DFT results

Crystal	Space group	Functional	Remark	Result
Co2NiBeB2	Cmcm	r2SCAN	-	largest atomic magnetic moment 0.73 Bohr magnetons; saturation magnetisation μ_0M_s 0.00 T; magnitude of the spin polarization at the Fermi level 0.0 %
Li7Cr2O6F3	C2/m	r2SCAN+U	-	largest atomic magnetic moment 1.67 Bohr magnetons; saturation magnetisation μ_0M_s 0.00 T; E(lowest non-FM order) − E(FM) -8 meV per magnetic atom
ordered MnSe0.75S0.25	P-6m2	r2SCAN+rVV10	-	largest atomic magnetic moment 4.28 Bohr magnetons; saturation magnetisation μ_0M_s 0.00 T; E(lowest non-FM order) − E(FM) -202 meV per magnetic atom
Li9Y	P4/nmm	r2SCAN	the magnetic order is undecided	largest atomic magnetic moment 0.33 Bohr magnetons; saturation magnetisation μ_0M_s 0.03 T; magnitude of the spin polarization at the Fermi level 4 %; E(lowest non-FM order) − E(FM) 1 meV per magnetic atom